Computed values

formula & space group & system & method & remark & result \\
\hline
La4Mg3Ga & R-3m & - & PET-OMAD-S (machine-learned potential) & - & frequency of the lowest Γ-point optical mode (negative values denote imaginary frequencies) 49.80 1/cm \\
Rh5Al3 & Cmmm & - & optB86b-vdW & - & density of states within about 0.2 eV of the Fermi energy 0.637 states/eV per atom \\
Cs2KMoBr3F3 & Fmm2 & - & HSEsol & doubtful & average electron effective mass 1.00 m_0 \\
wolframite-type gallium tantalate & P2/c & biaxially strained by +2.4% in the (001) plane, cell otherwise fixed & B3LYP & - & frequency of the lowest Γ-point optical mode (negative values denote imaginary frequencies) 100.6 1/cm \\
NbRuBi & F-43m & - & rSCAN & - & mean atomic volume 20.5 Å³ per atom \\
Sr4PbTe5 & I4/m & - & rev-vdW-DF2 & - & average electron effective mass 0.18 m_0 \\
CoCu & P6_3/mmc & - & SOGGA & - & magnetic moment 0.78 μB per atom \\
MgCu4P2 & P4_2/mnm & - & HSE03 & - & theoretical bandgap energy 0.00 eV \\